Computed values

* PbSrBa2Te2S2 (P2/m): AM05 (remark: doubtful) hole mass (harmonic mean over directions) 0.540 m_e
* Hf2GeN4 (P-3m1): PBEsol hole mass (harmonic mean over directions) 0.864 m_e
* ordered K0.5Rb0.5MgAgTe2 (C222): r2SCAN (remark: doubtful) hole mass (harmonic mean over directions) 0.832 m_e
* In2Y2BN5 (R-3m): r2SCAN+rVV10 hole mass (harmonic mean over directions) 0.669 m_e